r²SCAN+rVV10 run on SrBaNH in P6_3mc, hexagonal finished: net moment = 0.00 μB/atom
PBEsol, quasi-harmonic to first order run on AlB2-type tantalum diboride finished: mean linear thermal expansion at 300 K by PBEsol = 6.4 10⁻⁶/K, mean linear thermal expansion from 300 to 1000 K by PBEsol = 8.0 10⁻⁶/K, mean Grüneisen parameter at 300 K by PBEsol = 1.93; vs observed: linear thermal expansion coefficient = 8.5 10⁻⁶/K (mean coefficient, dilatometry)
the Bethe-Salpeter equation (on r²SCAN's bands) run on BeGeN2 in Pna2_1, orthorhombic finished: total oscillator strength of the first bright exciton = 0.32 per nm³, best-polarised oscillator strength of the first bright exciton = 1.0 per nm³, binding energy of the lowest singlet exciton by the Bethe-Salpeter equation = 0.174 eV, height of the first bright exciton above the lowest singlet = 0.000 meV, separation of the lowest singlet from the first that isn't dark = 0.000 meV
r²SCAN+rVV10 run on Ti2NbAl in Cmcm finished: frequency of ⁹³Nb's highest NQR line = 2.38 MHz
HSE06 run on AuSeBr in P2_1/c, monoclinic finished: theoretical least direct gap = 1.58 eV
r²SCAN+rVV10 run on Ag3ScF12 in R-3 finished: theoretical least direct gap = 1.33 eV
r²SCAN run on RhNiP in P-62m, hexagonal finished: mean screening shift of Ni 2p3/2 = -0.06 eV
r²SCAN run on InLu2 in P6_3/mmc, hexagonal (remark: the magnetic order is undecided) finished: net moment = 0.13 μB/atom